compound & system & method & remark & avg. bond length (stretching bonds) [Å] & k∥ (Cartesian, interatomic, along the bond) [eV/Å²] \\
\hline
α-cristobalite SiO2(101) surface with 4.9 single silanol groups per nm² & band of the Si-O stretch of OH bonded to Hf and Si (one mode per cell) at the reacting site after the step Hf-O-H* + GaMe3 → Hf-O-GaMe2* + CH4 (earlier: HfCl4 binds at O-H and loses Cl as HCl, then H2O replaces the grafted group's Cl with OH, releasing HCl (three times)), lateral cell size 1.6 nm² & r2SCAN+rVV10 & the product may have lower forms & 1.669 & 19.6 \\